| Compound | Symmetry | Case | Theory | Remark | Result |
|---|---|---|---|---|---|
| 1T-NbSe2 | No. 164 | biaxial ε_∥ = -3%, (0001) plane | GFN1-xTB (tight binding) | without LO-TO splitting | highest zone-center phonon frequency 285 cm⁻¹ |
| AgCuSn2 | P3m1 | on the lattice of AgCuAl2 | PBEsol | - | resistivity times mean free path, ρλ (along c) 6.507 10⁻¹⁶ Ω m² |
| TiHfPb2O6 | No. 25 | biaxial ε_∥ = +0.5%, (001) plane | PET-MAD-S 1.6 (machine-learned potential) | - | energy relative to the unstrained cell 0.471 meV/atom; mean in-plane stress, positive in tension 1.129 GPa |
| HfTiN | Cmmm | -0.5% uniaxial strain along [100] | PBEsol | - | volume 13.5 Å³ per atom |